Sn3Ge2Te6 (R-3m) / r2SCAN+rVV10 / germanium electric field gradient (Vzz) -0.51 ×10²¹ V/m² / ηQ(Ge) 0.00 / magnitude of the Ge quadrupole coupling constant 2.41 MHz / Ge NQR frequency ν_NQR (highest line) 0.401 MHz
Ba6AuO2 (C2/c) / r2SCAN+rVV10 / mean atoms-in-molecules (AIM) basin volume for Ba 49.7 Å^3 / mean atoms-in-molecules (AIM) basin volume for Au 56.1 Å^3 / mean atoms-in-molecules (AIM) basin volume for O 20.2 Å^3
RbAgPtCl6 (P312) / r2SCAN+rVV10 / chlorine electric field gradient (Vzz) 26.8 ×10²¹ V/m² / ηQ(Cl) 0.25 / magnitude of the Cl quadrupole coupling constant 52.9 MHz / Cl NQR frequency ν_NQR (highest line) 26.7 MHz
TeSe (Fm-3m) / r2SCAN+rVV10 / interband contribution to ε2 at 3 eV 0.43 / interband contribution to ε2 at 5 eV 0.35
C13H10ClN3O3 (P-1) / r2SCAN+rVV10 / 2p orbital population per C atom (occupied states) 2.6 / occupied C 2p band centre relative to the VBM -5.02 eV / 1s orbital population per H atom (occupied states) 0.7 / occupied H 1s band centre relative to the VBM -5.56 eV / 2p orbital population per O atom (occupied states) 4.5 / occupied O 2p band centre relative to the VBM -3.39 eV
Ce2Zn5Sn (Cmcm) / DFT (r2SCAN) / interband contribution to ε2 at 3 eV 16 / interband contribution to ε2 at 5 eV 8.4
PaHf2Se6 (C2/m) / r2SCAN+rVV10 / formation energy per atom -1.51 eV per atom
CmTc2O8 (Fm-3m) / DFT (r2SCAN) / minimum technetium–oxygen bond distance d_min 1.73 Å / closest curium–oxygen separation 2.42 Å